| Crystal | Theory | Remark | Rh-C bond length in the transition state (breaking bond) [Å] | Imaginary frequency of the transition state (magnitude, rigid slab) [cm⁻¹] | net atomic Bader charges summed over the adsorbate in the transition state [e] | E_ZPE(TS) − E_ZPE(IS) [eV] |
|---|---|---|---|---|---|---|
| the reaction Rh(cyclo[CH2CHCHCHCHCH])* → Rh* + cyclo[CH2CHCHCHCHCH]* on Rh(111) | rev-vdW-DF2 | DFT didn't follow the whole path | 2.10 | 105 | 0.08 | -0.02 |